Simulation summary

gaseous SeMe(NHMe), name: methyl(methylamido)selenium / ωB97M-V//ωB97X-D3(BJ) / change in the cation's energy on relaxing from the neutral's geometry -0.94 eV
Ru (0001), bare, reaction SiH2(NEt2)2 → SiH(NEt2)2* + H* (SiH2(NEt2)2 = bis(diethylamino)silane) at a full inhibitor layer of aniline (bound by aniline → C6H6N* + ½ H2; 1.9 per nm²), 1.57 nm² cell, gas at 10 Pa / transition-state theory on optB88-vdW//r2SCAN+rVV10 (remark: not checked against measurements; assumes that the H is carried off; with estimated vibrations) / log10 of the net rate per site in s⁻¹, ignoring competing reactions (150 °C) 4.3 / log10 of the net rate per site in s⁻¹, ignoring competing reactions (250 °C) 4.2 / log10 of the net rate per site in s⁻¹, ignoring competing reactions (350 °C) 4.2
clean (100)-oriented tungsten surface, one impact of a neutral 15 eV He atom, incident along the normal, on a line that passes 1.45 Å from W at the top and 1.70 Å from W at the top, slab at 0 K, at the moment of the greatest force on the projectile / r2SCAN+rVV10 on r2SCAN geometries (remark: not checked against measurements; one trajectory, not a mean) / potential energy (relative to the slab at rest and the projectile far away) 13.47 eV
an isolated pair of neutral As and W atoms, lowest electronic state found / scalar-relativistic r2SCAN / highest occupied orbital energy (0.8 Å apart) -4.21 eV / highest occupied orbital energy (0.9 Å apart) -4.32 eV / highest occupied orbital energy (1 Å apart) -4.45 eV / highest occupied orbital energy (1.1 Å apart) -4.05 eV / highest occupied orbital energy (1.2 Å apart) -4.39 eV / highest occupied orbital energy (1.3 Å apart) -4.26 eV
single N-for-O substitution in a low-density model of amorphous InGaZnO<sub>4</sub> at 5.24 g/cm³, at an O site originally bonded to Ga at 1.82 Å, Ga at 1.89 Å, Zn at 2.03 Å / HSE06 (relaxed in HSE06) (remark: a learned potential made the glass; not checked against measurements, and a related check on crystals missed; the RPA puts such levels lower in energy; one site in one model) / transition level below conduction band (+1/-1) 1.20 eV
Pt in Fm-3m, Cl migration by the interstitial mechanism, under 1 bar of Cl2, as if the solution stayed dilute and no compound formed / PBEsol + harmonic transition-state theory on rescaled r2SCAN geometries and vibrations (remark: not checked against measurements; run without spin, though r2SCAN would give the crystal moments; the small cell strains the interstitial, raising its energy; the small cell strains the saddle, raising its energy) / log10 of the permeability in atoms/(m s) (100 °C) -68.9 / log10 of the permeability in atoms/(m s) (400 °C) -30.3 / log10 of the permeability in atoms/(m s) (800 °C) -12.3
amorphous HfO<sub>2</sub> with 6.7 OH/nm², dicarbonyl(cyclopentadienyl)(ethyl)ruthenium adsorbed, 1.19 nm² cell, gas at 10 Pa / transition-state theory on optB88-vdW//r2SCAN+rVV10 (remark: not checked against measurements; one patch of a glass that a learned potential made) / log10 of the equilibrium fractional coverage by the intact molecule, ignoring reactions (250 °C) -4.1
cluster of 6 Au atoms on Cu(111), lowest form found, unreacted with the surface / RPBE (remark: the same calculation in r2SCAN+rVV10 missed its lab check; a larger cell may hold a lower, longer shape) / binding energy per atom against isolated adatoms (positive if bound) 0.03 eV / energy to detach one atom as an isolated adatom 0.13 eV / energy per atom relative to the bulk metal -0.02 eV / binding energy per atom against free atoms (positive if bound) 2.48 eV / energy to split into adsorbed clusters of 4 and 2 atoms 0.18 eV / energy to split into adsorbed clusters of 3 and 3 atoms -0.02 eV
6-cation-layer free-standing (10-10) slab of hexagonal wurtzite ZnO (P63mc), 2×1 cell, with 1 × (3 O replaced by 2 N) on each face per 34 Å² cell / r2SCAN+rVV10 (remark: not checked against measurements) / effective coordination number in cation layer 1 (counted from the surface, mean of both faces) 2.7 / effective coordination number in cation layer 2 (counted from the surface, mean of both faces) 4.0 / effective coordination number in cation layer 3 (counted from the surface, mean of both faces) 4.0
gas-phase reaction Si(OEt)4 + NH3 → Si(NH2)(OEt)3 + EtOH / ωB97M-V//PBE0-D3(BJ) (remark: not checked against measurements; the barrier from the reactants' complex may be much higher) / activation enthalpy at 298 K (one step, from separated reactants) 117.6 kJ/mol / Gibbs energy of activation at 298 K and 1 bar (one step, from separated reactants) 165 kJ/mol / Gibbs energy of activation at 500 K and 1 bar (one step, from separated reactants) 198 kJ/mol / Gibbs energy of activation at 700 K and 1 bar (one step, from separated reactants) 229 kJ/mol
amorphous SiO2 with 4.1 OH per nm², reaction O-H* + Ru(acac)2(CO)2 → O-Ru(acac)(CO)2* + Hacac (Ru(acac)2(CO)2 = bis(acetylacetonato)dicarbonylruthenium) at a full inhibitor layer of (dimethylamino)trimethylsilane (bound by SiMe3(NMe2) + H* → SiC3H9* + C2H7N; 2.8 per nm²), less one molecule per cell,, 1.45 nm² cell / ωB97M-V//r2SCAN+rVV10 (remark: not checked against measurements; one patch of a glass that a learned potential made; the slab has a lower form) / reaction energy (from the separated reactants to the adsorbed products) -0.30 eV / reaction energy (from the separated reactants to the separated products) 0.77 eV
gas-phase conversion of TaF<sub>5</sub> to TaF<sub>4</sub>I via protonolysis by HI with release of HF / PW6B95-D3(BJ)//ωB97X-D3(BJ) (remark: the same calculation in ωB97M-V missed its lab check on transition metals' reaction enthalpies) / reaction enthalpy at 298 K 43.9 kJ/mol
the gas-phase dissociative ionization e⁻ + TeI3 → TeI2 + I⁺ + 2 e⁻ / ωB97M-V//ωB97X-D3(BJ) (remark: not checked against measurements) / thermochemical threshold energy at 0 K 10.73 eV
wurtzite-structure AlN containing 12.5 at.% magnesium and 4.17 at.% tungsten relative to total cations, stress-free, one quasi-random Al40Mg6W2N48 cell / DFT-LDA (remark: the same calculation in r2SCAN+rVV10 missed its lab check) / electromechanical coupling kt² 13.2 %
fluorinated monoclinic ZrO2(-111), with 18.0 F per nm², etch step *ZrF4 + HF(g) → *ZrF4-F + H (on 1 O) (HF splitting its H-F bond), at a site with one Zr that starts bonded to O at 1.97, O at 1.99, O at 2.24, F at 2.02, F at 2.07, F at 2.16 and F at 2.36 Å, 1.33 nm² cell / r2SCAN+rVV10 (remark: the product is barely a minimum; the surface is metastable, as it has a lower form) / length of the new Zr-F bond in the product 1.96 Å
In-Zn-O in the amorphous phase (In:Zn at. ratio 1:2), O atom (bonded to 4 Zn; 3.07 Å from the defect) at interstitial H (charge -1; as a hydroxyl; nearest metals In at 2.6 Å, Zn at 2.7 Å, In at 2.8 Å, Zn at 2.8 Å and Zn at 2.9 Å) / DFT (r2SCAN) (remark: not checked against measurements; a learned potential made the glass; metals trap two of the electrons, and in HSE06 such forms are almost never as stable as charge +1; includes a lasting rearrangement of the glass; without the cell's charged background, about 0.2 eV higher per unit of positive charge; with the core hole its sign may differ) / initial-state O 1s binding-energy shift (relative to its element's mean in the defect-free film) -0.56 eV / initial-state O 1s binding-energy shift (relative to the same atom without the defect) 0.01 eV
Y<sub>3</sub>Ge<sub>4</sub> in Cmcm, r2SCAN structure, axes a < b < c / LAK + Boltzmann transport with a constant mean free path (remark: not checked against measurements) / transverse orbital magnetoresistance Δρ/ρ (averaged over three axes, with field times mean free path at 100 T nm) 1.7 % / transverse orbital magnetoresistance Δρ/ρ (averaged over three axes, with field times mean free path at 1000 T nm) 40 % / longitudinal orbital magnetoresistance Δρ/ρ (averaged over three axes, with field times mean free path at 100 T nm) 0.69 % / longitudinal orbital magnetoresistance Δρ/ρ (averaged over three axes, with field times mean free path at 1000 T nm) 9.1 %
SiH2Br adsorbed on Si-terminated ZrSi2(021) (axes c < a < b) / optB88-vdW//rev-vdW-DF2 (remark: the same calculation in rev-vdW-DF2 missed its lab check) / formation energy (against SiH4(g), HBr(g) and H2(g)) -1.95 eV
Ta in Im-3m, substitutional Mg on the Ta site at the 1/2⟨111⟩ screw dislocation, Burgers vector 1/2⟨111⟩, line along ⟨111⟩, one defect per 8.5 Å of line / RPBE on PBEsol geometries (remark: the same calculation in r2SCAN missed its lab check) / binding energy to the dislocation (positive if they attract) 0.14 eV
w-Al<sub>0.75</sub>Sc<sub>0.25</sub>N:La with La at 12.5% of cation sites, stress-free, one quasi-random Al30Sc12La6N48 cell / r2SCAN+rVV10 (remark: this method missed its lab check) / electromechanical coupling kt² 13.8 %
LiAl<sub>3</sub> in Pm-3m, 0.2 at.% excess Al / RPBE + dilute-defect thermodynamics (remark: the same calculation in r2SCAN missed its lab check on diffusion in compounds; a lower path may exist) / effective activation energy at 300 °C of diffusion by the Li vacancy, formation plus migration 1.66 eV
p(2×1)-O/Mo(110) (0.5 ML, threefold hollow), surface Mo atom (bonded to O and 10 Mo, and to N of the adsorbate; 1.1 Å below the adsorbate-free surface's top heavy atom) beside the adsorbed product of the step N2H4 → NHNH2* + H* (N2H4 dissociates at a bond to H), coverage 0.89 per nm² / r2SCAN ΔSCF on r2SCAN+rVV10 geometries (remark: the product may have lower forms) / core-level Mo 3d5/2 binding energy (from the Fermi level, calibrated to one measured line) 228.05 eV / core-level Mo 3d5/2 binding-energy shift (relative to the substrate's own line) 0.16 eV / initial-state part of the Mo 3d5/2 shift (relative to the substrate's own line) 0.30 eV / final-state (screening) part of the Mo 3d5/2 shift (relative to the substrate's own line) -0.14 eV
amorphous Al<sub>2</sub>O<sub>3</sub> with 7.2 OH/nm², MoO2Cl2 adsorbed on a full inhibitor layer of tris(dimethylamino)(methyl)silane (bound by SiMe(NMe2)3 + H* → SiC5H15N2* + C2H7N; 1.8 per nm²), 1.11 nm² cell, gas at 10 Pa / transition-state theory on optB88-vdW//r2SCAN+rVV10 (remark: not checked against measurements; one patch of a glass that a learned potential made; the slab has a lower form; with estimated vibrations) / log10 of the equilibrium fractional coverage by the intact molecule, ignoring reactions (400 °C) -4.6
gas-phase reaction e + BH<sub>2</sub>(OH<sub>2</sub>) → H<sub>2</sub>O⁺ + BH<sub>2</sub> + 2e / CCSD(T)//ωB97X-D3(BJ) (remark: not checked against measurements; the neutral has a lower form) / thermochemical threshold energy at 0 K 13.08 eV
w-Al<sub>0.67</sub>Sc<sub>0.33</sub>N:Ga with Ga at 8.33% of cation sites, (0001) film at -3% biaxial strain, one quasi-random Al28Sc16Ga4N48 cell / DFT (PBEsol) (remark: not checked against measurements) / lattice constant a 3.173 Å / lattice constant c 5.188 Å
gas-phase reaction ZnMeF → ZnMe + F / a collision-limit estimate on CCSD(T)//PBE0-D3(BJ) (remark: not checked against measurements) / log10 of an upper bound on the high-pressure rate constant in s⁻¹ (200 °C) -43.1 / log10 of an upper bound on the high-pressure rate constant in s⁻¹ (300 °C) -32.6 / log10 of an upper bound on the high-pressure rate constant in s⁻¹ (400 °C) -25.3
gas-phase reaction Si(CH3)3(N(CH3)2) + cyclo[OSiH2OSiH2OSiH2] → Si(CH3)3(OSiH2OSiH2OSiH2N(CH3)2), second reactant: a molecular model of a siloxane ring of three Si; surface modeled: silica / transition-state theory with Eckart tunneling on ωB97M-V//ωB97X-D3(BJ) (remark: not checked against measurements) / log10 of the rate constant in cm³ molecule⁻¹ s⁻¹ (100 °C, high-pressure limit) -30.0 / log10 of the rate constant in cm³ molecule⁻¹ s⁻¹ (200 °C, high-pressure limit) -27.2 / log10 of the rate constant in cm³ molecule⁻¹ s⁻¹ (300 °C, high-pressure limit) -25.3 / log10 of the rate constant in cm³ molecule⁻¹ s⁻¹ (400 °C, high-pressure limit) -23.9
gas-phase reaction CF2CCHCCF → CFCCHCCF + F / PBE0-D3(BJ) (remark: not checked against measurements) / reaction enthalpy at 298 K 449.4 kJ/mol / reaction entropy at 298 K and 1 bar 147 J/(mol K)
(33-62) twinning boundary in the WC-type phase of TaN / DFT (r2SCAN) (remark: not checked against measurements) / grain boundary energy 2.884 J/m² / excess volume per area 0.61 Å
Si2CN4 in Aea2, interstitial B / G₀W₀@r2SCAN + r2SCAN relaxation energies (remark: a lower state may be missing; the host's gap may be too narrow; not converged with the cell's size; not checked against measurements) / transition level above valence band (+1/0) 3.53 eV / transition level above valence band (0/-1) 3.96 eV / transition level above valence band (-1/-2) 4.83 eV
otherwise H-passivated Si(001)-2×1 surface, reaction SbH3(g) → SbH2* + H* (dissociative adsorption) at the two atoms of one dimer (bare Ge and bare Ge), 2.36 nm² cell / transition-state theory on HSE06-D3(BJ)//r2SCAN+rVV10 (remark: r2SCAN+rVV10 missed its lab check on barriers) / log10 of the rate constant of crossing the barrier in s⁻¹ (from the adsorbed state, 800 °C) 9.4 / log10 of the rate constant of crossing the barrier in s⁻¹ (from the adsorbed state, 1000 °C) 9.8
gas-phase dissociative ionization e⁻ + CH2tBu → Me2C=CH2⁺ + CH3 + 2 e⁻, parent molecule: neopentyl radical / ωB97M-V//ωB97X-D3(BJ) (remark: not checked against measurements) / thermochemical threshold energy at 0 K 9.75 eV